Computed values

Formula & Case & Theory & Remark & Result \\
\hline
HCOO on Ru(0001) in the presence of preadsorbed EtCp (1.9 ligands/nm²) & simulation cell of 1.59 nm² in the surface plane & r2SCAN+rVV10//rev-vdW-DF2 & the same calculation in rev-vdW-DF2 missed its lab check on clean surfaces & formation energy (against H2O(g), CH4(g) and H2(g)) 0.54 eV \\
β-silicon nitride & tantalum at an interstitial site, charge 0, spin 1/2, about S6 symmetry, nucleus: Si with 4 N at 1.72 to 1.74 Å, 4.55 Å from the atom with the most spin, mean of 6 alike & r2SCAN on HSE06 geometries & the isotropic part lacks core polarization & isotropic ²⁹Si hyperfine coupling a 0.71 MHz; axial ²⁹Si hyperfine coupling b (A∥ = a + 2b) -0.18 MHz \\
added Ru atom in a-AlN & q = +4, E$_{F}$ = E$_{g}$/2 above the VBM, average of the lowest-energy sites of all cells & r²SCAN & not checked against measurements; a learned potential made the glass & solution energy (against bulk Ru) 7.31 eV; solution energy (against a free Ru atom) 1.04 eV \\
a shorted capacitor of wurtzite Al0.67Sc0.33N (0001) between Ta(110) electrodes & 8 cation planes thick, ordered alloy with zigzag chains of the rarer cation, bcc Ta strained to fit the film, single domain & PBEsol on r2SCAN+rVV10 geometries & the same calculation in r2SCAN+rVV10 missed its lab check; the electrode is strained by up to 5.2%; an interface reacted; includes any change in the interface's bonding & change in the electron barrier on polarization switching (pointing away from the electrode minus toward it) -0.08 eV \\
amorphous InGaZnO4 of low density (4.75 g/cm³) & O atom (bonded to 1 In and 2 Ga; 2.83 Å from the defect) at an O vacancy holding one H (charge +1; as H on metal; the missing O was bonded to 2 In, 1 Ga and 1 Zn; nearest metals Zn at 2.1 Å, Ga at 2.2 Å, In at 2.6 Å, In at 2.7 Å and Ga at 3.3 Å) & LAK on r2SCAN geometries & such values missed their lab check; a learned potential made the glass & quadrupole coupling C_Q of ¹⁷O 3.39 MHz \\
gas-phase dissociative ionization e⁻ + AlMe(nPr) → AlMe + nPr⁺ (rearranged) + 2 e⁻ & - & ωB97M-V//ωB97X-D3(BJ) & not checked against measurements & thermochemical threshold energy at 0 K 8.62 eV \\
gas-phase dissociative ionization e⁻ + Si(NMe2)(OMe) → Si(OMe)⁺ + NMe2 + 2 e⁻ & - & ωB97M-V//ωB97X-D3(BJ) & not checked against measurements & thermochemical threshold energy at 0 K 10.03 eV \\
gas-phase reaction SH → S + H & - & PBE0-D3(BJ) & not checked against measurements & bond dissociation enthalpy at 298 K 351.5 kJ/mol; reaction entropy at 298 K and 1 bar 87 J/(mol K) \\